First-principles data

We ran r2SCAN+rVV10 on Ta (110) deposited on HfC (001) and found that its work of separation is 3.43 J m-2, its interfacial work of adhesion (bounded above by 2γ of the metal) is 3.43 J m-2, its wetting angle is 78.5 ° and its film–substrate separation is 1.83 angstrom.
When cubic Li₂Se (111) on top of cubic InP (111)A, coincidence cell 3 is calculated with r2SCAN+rVV10, the work of separation is 0.789 J m-2, the shortest nearest-neighbor distance across the interface is 2.48 angstrom and the interface dipole potential is -1.23 eV.
When Pm-3m KNiF3(100) on F-43m GaAs(100) is calculated with r2SCAN+rVV10, the work of separation is 1.06 J m-2, the shortest nearest-neighbor distance across the interface is 1.96 angstrom and the interface dipole potential is 0.315 eV.
When tetragonal Ba₂TiSi₂O₈ (100) on top of hexagonal BeO (101̄0) is calculated with r2SCAN+rVV10, the work of separation is 0.981 J m-2, the shortest nearest-neighbor distance across the interface is 1.58 angstrom and the interface dipole potential is -1.32 eV.
We ran r2SCAN+rVV10 on hexagonal Ta₃AlC₂ (0001) on top of rhombohedral AlF₃ (0001) (remark: this method failed a lab check: work of separation) and found that its work of separation is 2.05 J m-2.
We ran r2SCAN+rVV10 on trigonal BaZnO₂ (101̄0) on top of tetragonal La₂Pd₂O₅ (100) and found that its work of separation is 2.04 J m-2, its shortest nearest-neighbor distance across the interface is 1.95 angstrom and its interface dipole potential is 0.246 eV.
We ran r2SCAN+rVV10 on enargite Cu₃AsS₄ (010) on top of tetragonal HfO₂ (101) and found that its work of separation is 0.812 J m-2, its shortest nearest-neighbor distance across the interface is 2.07 angstrom and its interface dipole potential is 0.287 eV.
We ran r2SCAN+rVV10 on CsCl-type NdCd (111) on top of trigonal TiS₂ (0001) (remark: this method failed a lab check: work of separation) and found that its work of separation is 2.16 J m-2.
We ran r2SCAN+rVV10 on B20 PdGa (100) on top of bcc W (100) and found that its work of separation is 4.08 J m-2, its shortest nearest-neighbor distance across the interface is 2.59 angstrom and its Φ(PdGa) − Φ(W) is 0.278 eV.
When α-Ga (001) on top of fcc Au (111) is calculated with r2SCAN+rVV10, the work of separation is 1.84 J m-2, the shortest nearest-neighbor distance across the interface is 2.50 angstrom and the Φ(Ga) − Φ(Au) is -1.04 eV.
When tetragonal CoSn₂ (110) on top of orthorhombic PdGe (101) is calculated with r2SCAN+rVV10, the work of separation is 2.02 J m-2, the shortest nearest-neighbor distance across the interface is 2.29 angstrom and the Φ(CoSn₂) − Φ(PdGe) is -0.392 eV.
When rhombohedral GaF₃ (011̄2) on top of rhombohedral InBO₃ (101̄1) is calculated with r2SCAN+rVV10, the work of separation is 1.08 J m-2, the shortest nearest-neighbor distance across the interface is 1.86 angstrom and the interface dipole potential is 1.96 eV.
When Mo (110) deposited on Ta₂O₅ (110) is calculated with r2SCAN+rVV10 (remark: this method failed a lab check: a work of adhesion's change between two substrates), the work of separation is 1.69 J m-2, the interfacial work of adhesion (bounded above by 2γ of the metal) is 1.69 J m-2 and the wetting angle is 120 °.
When tetragonal Cu₂HgSiTe₄ (001) on top of orthorhombic PbZrO₃ (001) is calculated with r2SCAN+rVV10, the work of separation is 0.770 J m-2, the shortest nearest-neighbor distance across the interface is 1.92 angstrom and the interface dipole potential is 0.298 eV.
When Zn (0001) deposited on N-terminated MoN (112̄0) is calculated with r2SCAN+rVV10, the work of separation is 0.740 J m-2, the interfacial work of adhesion (bounded above by 2γ of the metal) is 0.743 J m-2, the wetting angle is 73.3 ° and the film–substrate separation is 2.02 angstrom.
When cubic V₃Sb (110) on top of orthorhombic Sb₂Se₃ (100) is calculated with r2SCAN+rVV10 (remark: this method failed a lab check: work of separation), the work of separation is 3.72 J m-2.